Simulation summary

Within r2SCAN, Sb_Si at the CoSi<sub>2</sub>(111)/3C-SiC(111) coincidence interface with Si termination on both sides (most stable site, one solute atom per 1.10 nm², matched at 9:13 surface cells, rotated by 13.9°, SiC strained by 1.5% and 1.5%) (remark: an idealized interface, with no sites tried inside the SiC) is found to have a smallest Sb-Co spacing around the Sb solute of 2.40 angstrom, a smallest Sb-Si spacing around the Sb solute of 2.46 angstrom, a smallest Sb-C spacing around the Sb solute of 3.25 angstrom, a Sb solute charge from Bader analysis of -0.06 e, a Hirshfeld magnetic moment of the Sb solute of 0.00 Bohr magnetons and a volume of the Voronoi polyhedron around the Sb solute of 16.7 Å3.